Computed values

## LaAcCl6 (P-6)
DD-r2SCANH with spin-orbit coupling results
excess of the least direct gap over the band gap by DD-r2SCANH: 0.00 eV